compound  symmetry  method  remark  longitudinal wave speed c<sub>L</sub> in a polycrystal [km s⁻¹]  v<sub>t</sub> (polycrystal) [km s⁻¹]  Debye temperature from elastic constants [K]
Ag<sub>10</sub>PtAu  Fmmm  PBEsol  -  3.900  1.791  236.1
Ge<sub>4</sub>SnSi<sub>2</sub>C  Pm  MACE-MPA-0 (machine-learned potential)  doubtful: it relaxed to a cell whose proportions differ from the given one's by over 8%  4.465  2.172  266.4
TaCoGe  P6<sub>3</sub>mc  PBEsol  -  5.257  2.909  399.1
B4P2AsSb  Amm2  GFN1-xTB (tight binding)  -  7.970  4.924  681.4
Mn<sub>3</sub>CrRu<sub>4</sub>  Im-3m  PET-OMat-S (machine-learned potential)  -  5.999  3.139  440.7
Ru<sub>5</sub>PtAl<sub>6</sub>  C2/m  PBEsol  doubtful: it relaxed to a cell whose proportions differ from the given one's by over 8%  6.448  3.587  502.5
ScTiNi4  F-43m  MACE-MPA-0 (machine-learned potential)  -  6.125  3.129  443.0
CsYIn<sub>2</sub>Br<sub>5</sub>Cl  P1  PBEsol  -  2.015  0.685  68.61
ordered Hf<sub>0.25</sub>Ti<sub>0.75</sub>GaSb  I4mm  PBEsol  -  4.613  2.539  314.6
WNi<sub>2</sub>Pt<sub>2</sub>  C2/m  PBEsol  -  5.025  2.567  361.9
LiAgCu  Imm2  PBEsol  -  4.076  2.002  278.9
RuNiMgGa  F-43m  PET-OMat-S (machine-learned potential)  -  5.609  3.047  423.6
IrCo<sub>2</sub>Al<sub>3</sub>  Cmmm  PBEsol  -  6.438  3.677  530.6
Sr<sub>2</sub>RuInO<sub>6</sub>  Fm-3m  SevenNet-0 (machine-learned potential)  not the ground state  6.144  3.000  419.6
Li3HF2  C2/c  LDA  -  8.076  5.015  831.1
Fe<sub>2</sub>InB<sub>2</sub>  Cmmm  PBEsol  not the ground state  5.860  2.882  445.5